An O atom (neighbours In at 2.09 Å (which has 5 O), In at 2.11 Å (6 O), In at 2.12 Å (6 O); 2.71 Å from the defect) at interstitial H (charge -1; as H on metal; nearest metals Zn at 1.7 Å, In at 1.9 Å, Zn at 2.4 Å, In at 3.1 Å and Ga at 3.5 Å) in am-InGaZnO₄ was studied in HSE06 ΔSCF on r²SCAN geometries (remark: not checked against measurements; a learned potential made the glass; usually not the lowest form at this charge; without the cell's charged background, about 0.2 eV higher per unit of positive charge), where its core-level O 1s binding-energy shift (relative to its element's mean in the defect-free film) equals -0.91 eV.